gaseous CoH2F, name: fluorodihydridocobalt by binary-encounter-Bethe (BEB) theory on Hartree-Fock orbitals with an ωB97M-V threshold (remark: not checked against measurements; its ionization threshold is unsure; Hartree-Fock's electronic state may differ from DFT's; a ground state's spin is unsure; a species has a lower, rearranged form) -> maximum total ionisation cross section by electron impact 5.08 Å², energy of the electron-impact ionisation cross-section maximum 106 eV
SiO2 film on the Si(001) substrate in model 3, Si atom (bonded to 3 Si at 2.35 to 2.41 Å; 0.0 Å from the defect's centre; 0.9 Å into the Si from the interface) at a Si dangling bond (backed by three Si) (charge 0; spin moment 1 μB; 0.9 Å into the Si from the interface) in a stack by HSE06 (remark: one small model of the interface) -> IAO partial charge on Si in the ground state -0.02 e
thermal atomic layer deposition of Rh on Rh(211) from Rh(acac)(CO)2 and O2, with the metal precursor dosed first, doses: 10 Pa for 2 s then 100 Pa for 10 s, with 5 s purges, acac: acetylacetonate by a mean-field microkinetic model on r²SCAN+rVV10//rev-vdW-DF2 (worse than guessing on published processes) (remark: this model missed its lab check; every site acts as a step edge in the model; the precursor already loosens a ligand as it lands; the model has no sink for the precursor's carbon, so any that stays limits growth; saturation is unsure, as dense layers rebuild the surface; the slab's lower magnetic state isn't used) -> minimum ALD-window substrate temperature (50–400 °C scanned) 150 °C
tantalum(III) nitride (TaN) (P-6m2), vacancy-mediated aluminum diffusion, on Ta's site, paired with a vacancy of Ta, rich limits set by the pure elements or spontaneous vacancies, ignoring other compounds by r2SCAN (remark: this method missed its lab check; a structure wasn't relaxed in its final electronic state; diffusion in real samples may be far faster) -> activation energy of diffusion with equilibrium vacancies, Ta-rich 6.40 eV, activation energy of diffusion with equilibrium vacancies, N-rich 3.74 eV
adsorbed tungsten cluster of 4 atoms on clean TaC(100), lowest form found, unreacted with the surface by r²SCAN+rVV10 (remark: this method missed its lab check) -> Eb/n relative to isolated adatoms (positive = attractive) 2.06 eV, ΔE for detaching one adatom to infinite separation on the surface 3.69 eV, energy per atom relative to the bulk metal 2.00 eV, mean adsorption energy per atom relative to free atoms (positive = exothermic) 6.35 eV, energy to split into supported clusters of 2 and 2 atoms 3.53 eV
dimer-reconstructed Si(100)-(2×1) surface, each dimer atom capped by one H, after uptake of 5.1 HCl nm⁻², removal of one surface atom as SiCl3(g), 1.18 nm² cell by rev-vdW-DF2//r²SCAN+rVV10 (remark: not checked against measurements; a rebuilt layer, which a real surface needn't reach; an upper bound) -> removal energy of the most easily removed site found, with surface species providing any ligands 3.14 eV
gaseous SnEt3, name: triethyltin by ωB97M-V//ωB97X-D3(BJ) -> Sn 5p contribution to the hole orbital after ionisation without geometry relaxation 62 %, C 2p contribution to the hole orbital after ionisation without geometry relaxation 16 %, Sn 5s contribution to the hole orbital after ionisation without geometry relaxation 12 %, H 1s contribution to the hole orbital after ionisation without geometry relaxation 6 %, RMS radius of the orbital vacated by vertical ionization 2.0 angstrom
SiO2 in non-crystalline form, one HF molecule, at one cell's lowest site, centred 2.57 Å from the nearest atom of the undisturbed glass, closest contact H to O 1.66 Å by PBE0-D3(BJ) on r²SCAN+rVV10 geometries (remark: not checked against measurements; a learned potential made the glass) -> dissolution energy (referenced to the free gas, negative if favorable) -0.40 eV
amorphous HfO2 with 6.7 OH per nm², reaction SiPh(OMe)3 → SiPh(OMe)2* + OMe* (SiPh(OMe)3 = trimethoxy(phenyl)silane), 1.19 nm² cell, gas at 10 Pa by transition-state theory on ωB97M-V//r²SCAN+rVV10 (remark: r2SCAN+rVV10 missed its lab check on sticking probabilities; a lower path may exist; a proton moves first, over the path's highest saddle; includes a surface proton's move; one patch of a glass that a learned potential made; other bonds change too; the product can fall back, so it assumes a further step that takes 1 s) -> log10 of the net turnover frequency in s⁻¹ at 150 °C, neglecting competing reactions 0.7, log10 of the net turnover frequency in s⁻¹ at 250 °C, neglecting competing reactions -1.3, log10 of the net turnover frequency in s⁻¹ at 350 °C, neglecting competing reactions -3.7, log10 of the net turnover frequency in s⁻¹ at 450 °C, neglecting competing reactions -5.5
anatase TiO2 (I41/amd), N on O's site, in the growth that favours it most, with chemical potentials relative to the elements of -1.03 eV for N and -3.57 eV for O by r²SCAN with HSE06 band edges (remark: not checked against measurements) -> formation energy (charge +4, Fermi level at VBM) -5.31 eV, formation energy (charge +3, Fermi level at VBM) -3.22 eV, formation energy (charge +2, Fermi level at VBM) -1.42 eV, formation energy (charge +1, Fermi level at VBM) 0.78 eV, formation energy (charge 0, Fermi level at VBM) 2.30 eV, formation energy (charge -1, Fermi level at VBM) 3.96 eV
indium gallium oxide (amorphous, 1 In per 2 Ga), Ga atom (bonded to 4 O at 1.83 to 1.87 Å), defect-free, quenched sample 2 by LAK on r²SCAN geometries (remark: such values missed their lab check; a learned potential made the glass) -> ⁷¹Ga quadrupole coupling C_Q (eQV_zz/h) 8.5 MHz
FeAl (Pm-3m), (100) surface, 17.0 Å slab, relaxed in the 1×1 cell, cut between atomic planes 1.42 Å apart, with Fe outermost on one side and Al on the other by r2SCAN (remark: a lower, probably false magnetic state was set aside) -> work function (on the side cut with Fe outermost) 4.12 eV, work function (on the side cut with Al outermost) 3.15 eV